Rh1 Si1 (space group No. 198), chlorine interstitial | RPBE (remark: not checked against measurements; a host atom left its site as it relaxed; may not be converged with the cell's size) | formation energy relative to that of Cl's most stable site (extreme Rh-rich limit, where a native defect costs no energy): 4.55 eV | formation energy relative to that of Cl's most stable site (extreme Si-rich limit, where a native defect costs no energy): 3.39 eV | formation energy relative to that of Cl's most stable site (chemical potentials midway between their two extremes): 3.56 eV
Pt2Si (space group I4/mmm), interstitial Cl | GGA-PBEsol (remark: not checked against measurements; a host atom left its site as it relaxed; may depend on the cell's size) | formation energy relative to that of Cl's most stable site (extreme Pt-rich limit, where a native defect costs no energy): 1.93 eV | formation energy relative to that of Cl's most stable site (extreme Si-rich limit, where a native defect costs no energy): 2.43 eV | formation energy relative to that of Cl's most stable site (chemical potentials midway between their two extremes): 1.66 eV
Al3Ti (space group I4/mmm), interstitial Cl, D022 structure | RPBE (remark: not checked against measurements; a host atom left its site as it relaxed) | formation energy relative to that of Cl's most stable site (extreme Al-rich limit, where a native defect costs no energy): 2.58 eV | formation energy relative to that of Cl's most stable site (extreme Ti-rich limit, where a native defect costs no energy): 2.63 eV | formation energy relative to that of Cl's most stable site (chemical potentials midway between their two extremes): 2.33 eV